DFT results

formula & system & functional & remark & nuclear quadrupole coupling constant C_Q of ¹⁷O [MHz] \\
\hline
non-crystalline In-Ga oxide of metal composition In:Ga = 1:2 & O atom (bonded to 1 In and 2 Ga; 2.70 Å from the defect) at an O vacancy with two H 3.5 and 4.1 Å away (charge 0; as two H on metals; the missing O was bonded to 1 In and 2 Ga; the metals nearest to the vacant site are Ga at 2.0 Å, In at 2.0 Å, Ga at 2.3 Å, In at 3.0 Å and In at 3.5 Å) & LAK on r2SCAN geometries & such values missed their lab check; a learned potential made the glass & 6.28 \\
non-crystalline Ga-Zn oxide of metal composition Ga:Zn = 5:1 & O atom (bonded to 3 Ga; 3.93 Å from the defect) at an O vacancy holding one H (charge +1; as H on metal; the missing O was bonded to 3 Ga; nearest metals Ga at 1.9 Å, Ga at 2.0 Å, Ga at 2.1 Å, Ga at 3.0 Å and Ga at 3.5 Å) & LAK on r2SCAN geometries & such values missed their lab check; a learned potential made the glass & 4.63 \\